When CoMnO4H (P2/m) is calculated with PBE, the net magnetic moment is 0.00 μB/atom.